Q: What does PBE give for ordered LaW$_{0.5}$Mo$_{0.5}$N$_{3}$ (space group #25) (ε_[010] = -2.4%, uniaxial)?
A: The longest distance from N to its first shell of neighbours is 2.018 Å and the mean transverse strain is 1.422 %.

Q: What does SevenNet-l3i5 (machine-learned potential) give for HfTaCSi (space group #160)?
A: The shear modulus (Hill average) is 78.49 GPa, the Young's modulus (Hill average) is 204.4 GPa, the elastic constant C11 is 265.0 GPa, the elastic constant C12 is 96.63 GPa, the elastic constant C13 is 140.8 GPa and the elastic constant C33 is 270.1 GPa.

Task: estimate the MACE-MPA-0+D3(BJ) (machine-learned potential) result for ScBiO$_{2}$Se (space group #107).
Answer: bulk modulus 73 GPa

Task: estimate the PET-OMAD-S (machine-learned potential) result for TlGaBi$_{2}$ intermetallic (space group #123).
Answer: volume 27.6 Å³/atom